thermal ALD of CoSi2 on Co/Si-terminated CoSi2(110) from Co(CH2CHCH2)(CO)3, then SiH4, doses: 10 Pa for 2 s then 100 Pa for 10 s, with 5 s purges | a mean-field microkinetic model on rev-vdW-DF2 (worse than guessing on published processes) (remark: this model missed its lab check; the model has no sink for the precursor's carbon, so any that stays limits growth; no growth of CoSi2, with solid C favoured; that may be false, as this functional puts deposition too far uphill; not yet steady) | net Co GPC at 100 °C 0.014 atoms/nm² | net Si GPC at 100 °C 0.028 atoms/nm²
thermal ALD Co from (C5H5)Co(CO)2 and (CH$_{3}$)$_{3}$CNH$_{2}$ on Co(0001) substrates, doses: 10 Pa for 2 s then 100 Pa for 10 s, with 5 s purges | a mean-field microkinetic model on RPBE//rev-vdW-DF2 (worse than guessing on published processes) (remark: this model missed its lab check; the model has no sink for the precursor's carbon, so any that stays limits growth; saturation is unsure, as dense layers rebuild the surface; no growth of Co, with solid C favoured; that may be false, as this functional puts deposition too far uphill; not yet steady) | net Co GPC at 400 °C 0.020 atoms/nm²